Simulation summary

RhLiNa<sub>2</sub>H<sub>6</sub> (P-3m1), +0.8% biaxial strain in the (0001) plane
functional: HSE06
lowest Γ-point phonon frequency excluding acoustic modes (imaginary reported as negative): 69.74 cm⁻¹

Pd<sub>2</sub>SrSiAs (I4mm)
functional: SG4
near-Fermi-level density of states (DOS, window half-width ≈ 0.2 eV): 0.473 states/eV per atom

La4Te2Se2H3F (Cm)
functional: LDA
remark: doubtful: it includes the strain energy of another functional's geometry
enthalpy of mixing ΔH<sub>mix</sub> from the P-6m2 end members La<sub>2</sub>TeSeH<sub>2</sub> and La<sub>2</sub>TeSeF<sub>2</sub>: 3.878 meV per atom

Rb<sub>6</sub>ICl<sub>5</sub> (P-62m)
functional: HSE06
max. Γ phonon freq. (computed cell): 130.5 cm⁻¹
enthalpy of mixing ΔH<sub>mix</sub> from the P63/mmc end members RbI and RbCl: 14.44 meV per atom

Cd<sub>5</sub>S<sub>3</sub>SeTe (R3m)
functional: optPBE-vdW
remark: doubtful: it includes the strain energy of another functional's geometry
formation enthalpy: -0.61 eV/atom

AgCs<sub>5</sub>Cl<sub>4</sub> (I4/mmm), -1.6% uniaxial strain along [001]
functional: PBEsol
energy difference ΔE with respect to the unstrained lattice: 1.036 meV per atom
uniaxial normal stress (compression negative): -0.506 GPa

Zn<sub>2</sub>YLaCa<sub>2</sub> (Pm)
functional: r2SCAN
near-Fermi-level density of states (DOS, window half-width ≈ 0.4 eV): 0.926 states/eV per atom
max. Γ phonon freq. (computed cell): 190.5 cm⁻¹
enthalpy of mixing ΔH<sub>mix</sub> from the I4mm end members CaLaZn and CaYZn: 15.28 meV per atom

Al<sub>6</sub>P<sub>5</sub>As (C222), at 1 GPa
functional: HSE06
theoretical lowest direct bandgap: 2.213 eV

NiPd<sub>2</sub>RuGe<sub>2</sub> (P-4m2)
functional: vdW-DF-cx
volume: 14.4 Å3/atom

InPdHfMg (F-43m)
functional: LDA
remark: doubtful
average Fermi velocity: 5.951 10⁵ m/s

AlB<sub>3</sub>P<sub>4</sub> (Cm), +1.6% biaxial strain in the (010) plane, other dimensions held
functional: M06-SX
theoretical bandgap energy: 1.09 eV

GaMo<sub>2</sub>C MAX phase
functional: SevenNet-0 (machine-learned potential)
volume: 13.5 Å3/atom

PtNiSe4 (C2/m), on the lattice of PtNiS4
functional: HISS+SOC
theoretical bandgap energy: 0.00 eV

GeSi<sub>10</sub>C (P3m1), +1.5% biaxial strain in the (11-20) plane
functional: r2SCAN
cell length c: 18.72 Å
mass density: 2.643 g/cm³
mean NN distance: 2.254 Å
minimum first-shell coordination distance d<sub>min</sub> of C: 1.924 Å
largest C–ligand distance in the first coordination shell: 1.924 Å
(11-20) out-of-plane strain: -0.868 %

Al<sub>2</sub>In<sub>4</sub>As<sub>3</sub>P<sub>3</sub> (P3m1)
functional: r2SCAN
hole conductivity effective mass (directional harmonic mean): 0.236 mₑ

Zn<sub>2</sub>Ca<sub>2</sub>OSe<sub>2</sub>F<sub>2</sub> (I4/mmm)
functional: LDA
mean high-frequency relative permittivity: 5.623
static refractive index n(0) averaged over directions: 2.371
birefringence n<sub>∥</sub> − n<sub>⊥</sub> relative to the optic axis: -0.258